Compound & Symmetry & System & Method & Remark & Result & experiment \\
\hline
tetragonal Na$_{3}$TaS$_{4}$(100) slab & I-42m, No. 121 & 12.3 Å film & HISS & doubtful: it includes the strain energy of another functional's geometry & surface energy 0.37 J/m2 & - \\
Ca$_{3}$Mg$_{2}$In$_{2}$ & - & (001) film, about 10 Å thick (on the ordered crystal's own axes), with Li for the outermost Ca & r2SCAN & - & work function 3.35 eV & - \\
triclinic TlPb$_{5}$Sn$_{2}$S$_{4}$Se$_{4}$ & P1, No. 1 & close pair & r2SCAN & - & interaction energy of the pair (negative for attraction) -0.171 eV & - \\
rhombohedral TiV$_{2}$NiSi$_{2}$(11-20) slab & R-3m, No. 166 & 3.7 Å film & r2SCAN & - & mean distance to the nearest neighbour 2.229 Å; distance between the film's outermost nuclei 3.240 Å; shortest distance between two atoms 1.856 Å & - \\
monoclinic Rh$_{6}$PtGa & C2/m, No. 12 & neutral Ga on the Rh site (Ga$_\text{Rh}$) (next to 2 Ga, 2 Pt and 8 Rh), 32-atom cell & r2SCAN & - & mean outward shift of the defect site's first shell of neighbours 0.005 Å; largest shift of a host atom 0.095 Å & - \\
CoPt2Cu & P4/mmm & - & LDA & doubtful: it includes the strain energy of another functional's geometry & formation energy -0.08 eV/atom & - \\
trigonal In$_{2}$Al$_{4}$N$_{3}$P$_{3}$ & P3m1, No. 156 & neutral N vacancy (V$_\text{N}$) (site 2 of 3), 48-atom cell & PBEsol & doubtful: the moment doesn't fit the electron count, so bands are partly filled on this k-mesh & net spin moment of the cell 0.778 μB; largest spin moment on one atom 0.032 μB & - \\
tetragonal Sr$_{2}$CaPd$_{3}$Sb$_{4}$ & P-4m2, No. 115 & neutral Sb vacancy (V$_\text{Sb}$) (site 2 of 3), 30-atom cell & PBEsol & - & density of states within about 0.4 eV of the Fermi level 0.420 states/eV per atom & - \\
rhombohedral Au$_{2}$AgZn(10-10) slab & R-3m, No. 166 & 8.4 Å film & SG4 & doubtful: the cells may differ in a second way, such as a distortion that only some of them made, so their differences needn't come from the stated change & density of states within about 0.2 eV of the Fermi level 0.282 states/eV per atom & - \\
orthorhombic SrHfO$_{3}$ & Cmcm, No. 63 & Ru on the Sr site (Ru$_\text{Sr}$) (4-fold site), 1 in 8 & HSE06 & doubtful & calculated widest gap near the Fermi level 2.800 eV & undoped SrHfO3 (cubic perovskite, Pm-3m): band gap 6.1 eV \\
orthorhombic FeCo$_{3}$Ge(110) slab & Cmcm, No. 63 & 7.6 Å film & HSE06 & - & density of states within about 0.2 eV of the Fermi level 0.194 states/eV per atom; spin polarisation near the Fermi level 9.60 %; largest spin moment on one atom 3.367 μB & - \\
Sb2SSeTe & Pm & - & PET-OMat-S+D3(BJ) (machine-learned potential) & - & bulk modulus 30 GPa & - \\
tetragonal Mn$_{2}$AgAl$_{3}$ & P4/mmm, No. 123 & neutral Al on the Mn site (Al$_\text{Mn}$), 24-atom cell, from the pure elements & r2SCAN+rVV10 & doubtful: it includes the strain energy of another functional's geometry & formation energy 0.71 eV & - \\
orthorhombic Fr$_{2}$Sb$_{2}$As & Fmmm, No. 69 & - & PBEsol & doubtful: the gap is so narrow that the bands may be inverted & mean electron effective mass 0.51 m_e & - \\
monoclinic Pd$_{2}$Au$_{3}$Sn$_{2}$(010) slab & C2/m, No. 12 & 7.0 Å film & v2-sregTM & - & work function 4.51 eV & - \\
monoclinic In$_{2}$HfCl$_{2}$Br$_{4}$(001) slab & C2/m, No. 12 & 6.0 Å film & PBEsol & - & surface energy 0.05 J/m2 & - \\
tetragonal MgBeSn$_{2}$P$_{4}$ & I-4, No. 82 & - & mBEEF & - & formation energy -0.30 eV/atom & - \\
tetragonal Ni$_{9}$Si$_{2}$Sb & P4/mmm, No. 123 & - & mBEEF & - & density of states within about 0.4 eV of the Fermi level 0.607 states/eV per atom & - \\
tetragonal MgGa$_{2}$Al$_{2}$ & I4/mmm, No. 139 & - & PBEsol & - & density of states within about 0.2 eV of the Fermi level 0.306 states/eV per atom & - \\
orthorhombic ordered Ta$_{1.5}$Nb$_{0.5}$V$_{3}$Si$_{3}$ & Amm2, No. 38 & - & r2SCAN & - & density of states within about 0.4 eV of the Fermi level 0.612 states/eV per atom & - \\
Pt$_{5}$Ni & - & (010) film, about 12 Å thick, with Cu for the outermost Pt & PBEsol & - & spin polarisation near the Fermi level -18.99 %; largest spin moment on one atom 0.540 μB & - \\
trigonal Sc$_{2}$C & P-3m1, No. 164 & Co on the Sc site (Co$_\text{Sc}$), 1 in 18 & r2SCAN & - & substitution energy 1.88 eV & - \\
BeAg2SiTe2Se2 & C2 & - & LAK & - & median energy of the optical transitions 4.924 eV; energy of mixing from BeAg2SiTe4 and BeAg2SiSe4 in the I-4 structure 13.38 meV/atom & - \\
tetragonal ordered K$_{0.5}$Na$_{0.5}$MgBi & P4mm, No. 99 & Ge on the Bi site (Ge$_\text{Bi}$) (site 1 of 2), 1 in 8 & AM05 & doubtful & net spin moment of the cell 0.267 μB; largest spin moment on one atom 0.072 μB & - \\
cassiterite (SnO$_{2}$) & - & - & LDA & - & median energy of the optical transitions 8.860 eV & - \\
tetragonal VIr$_{8}$ & I4/mmm, No. 139 & neutral Ir vacancy (Vac$_\text{Ir}$) (next to 10 Ir and 2 V), 27-atom cell & HSE06 & - & density of states within about 0.4 eV of the Fermi level 0.734 states/eV per atom & - \\
In5GaP2Sb4 & Cm & - & PBEsol & - & formation energy -0.09 eV/atom & - \\
trigonal Hf$_{2}$ZrNbS$_{8}$ & P-3m1, No. 164 & Sb on the S site (Sb$_\text{S}$) (site 1 of 4), 1 in 24 & rev-vdW-DF2 & doubtful: it includes the strain energy of another functional's geometry & substitution energy 3.38 eV & - \\
orthorhombic ScTiIr(001) slab & Pnma, No. 62 & 7.7 Å film & PBEsol+DMFT & - & largest lasting moment of a d shell in the paramagnet 0.322 μB; largest instantaneous moment of a d shell 1.642 μB; mass enhancement of the quasiparticles 1.139 & - \\
trigonal Ba$_{3}$OS$_{2}$ & P-3m1, No. 164 & neutral O vacancy (V$_\text{O}$), 24-atom cell, from the pure elements & PBEsol & - & formation energy 5.32 eV & - \\
CaTiF6 & Fm-3m & (001) surface, 4.1 Å film & HSE06 & - & electron affinity 3.70 eV & - \\
Ba2NF & R-3m & - & r2SCAN & - & volume 22.9 Å³/atom & - \\